{"compound": "gaseous Ni(CO)(CNMe)", "system": "name: carbonyl(methyl isocyanide)nickel", "method": "G0W0@ωB97X-D3(BJ)//ωB97X-D3(BJ)", "remark": "not checked against measurements", "binding energy of occupied level 13 (counted from the highest, with levels of like energy grouped) [eV]": 34.0}
{"compound": "In–O bond cleavage in In(OH)₂(H₂O)-OIn(OH)₂(H₂O) (a cluster model of In₂O₃) by H₃PO₄ in aqueous solution", "system": "explicit solvation by 3 extra H2O, etchant conc. 1 M, alternate mechanism to the lowest found, via initial addition of the new ligand to the metal", "method": "r²SCAN-D4/SMD//B3LYP-D4", "remark": "this method missed its lab check; the metal has fewer neighbors than in many solids, so may react far more easily than its film; the metal may hold too few waters; ωB97M-V's barriers on metals are below measured ones; forms with a further bridge, which can be much lower, were left out", "Gibbs energy barrier at 25 °C (largest rise from the reactants or any minimum reached first) [kJ/mol]": 48.3}